Computed values

1. Ag3Mg2PtO6 in C2/m, temperature: 600 K: DFT-r2SCAN (remark: metallic, and in good metals electrons carry most of the heat; the lattice part leaves out scattering by electrons, so may be too high) phononic part of the thermal conductivity 6.9 W m⁻¹ K⁻¹, κ_lat without phonon-isotope scattering 7.0 W m⁻¹ K⁻¹, κ_L at 100 nm grain size 4.5 W m⁻¹ K⁻¹, lattice thermal diffusivity 2.2 mm²/s, volumetric heat capacity at constant volume 3.09 MJ/(m³ K), C_v-weighted anharmonic phonon linewidth as % of frequency 2.4
2. Ca5Ge3O11 in P-1, temperature: 600 K: DFT-r2SCAN phononic part of the thermal conductivity 1.4 W m⁻¹ K⁻¹, κ_lat without phonon-isotope scattering 1.4 W m⁻¹ K⁻¹, κ_L at 100 nm grain size 1.4 W m⁻¹ K⁻¹, lattice thermal diffusivity 0.51 mm²/s, volumetric heat capacity at constant volume 2.80 MJ/(m³ K), C_v-weighted anharmonic phonon linewidth as % of frequency 6.9
3. Ba2ZnSi2S7 in C2/c, temperature: 300 K: r2SCAN+rVV10 phononic part of the thermal conductivity 2.0 W m⁻¹ K⁻¹, κ_lat without phonon-isotope scattering 2.0 W m⁻¹ K⁻¹, κ_L at 100 nm grain size 1.2 W m⁻¹ K⁻¹, lattice thermal diffusivity 1.4 mm²/s, volumetric heat capacity at constant volume 1.45 MJ/(m³ K), C_v-weighted anharmonic phonon linewidth as % of frequency 2.3
4. γ-Ca2SiO4 in Pnma, temperature: 300 K: DFT-r2SCAN κ_L along a 5.3 W m⁻¹ K⁻¹, LTC along the b-axis 8.1 W m⁻¹ K⁻¹, lattice thermal conductivity along the c axis 8.9 W m⁻¹ K⁻¹